{"compound": "CaYCu2Ge2", "space_group": "#164", "method": "DFT (PBEsol)", "formation energy [eV/atom]": -0.61}
{"compound": "CdTiTeO6", "space_group": "P312", "system": "(11-20) surface, 7.7 Å film", "method": "DFT (r2SCAN)", "calculated band gap [eV]": 2.35}
{"compound": "ScMnGe", "space_group": "#157", "system": "neutral interstitial C (C_i), 27-atom host supercell", "method": "DFT (r2SCAN)", "density of states within about 0.4 eV of the Fermi level [states/eV per atom]": 0.583, "spin polarisation near the Fermi level [%]": -34.08, "net spin moment of the cell [μB]": 31.71, "largest spin moment on one atom [μB]": 3.782}
{"compound": "CdGa2O4", "space_group": "#40", "system": "N atom occupying an O lattice site (NO) (site 1 of 3), 1-in-24 replacement", "method": "DFT (r2SCAN)", "substitution energy [eV]": 4.84}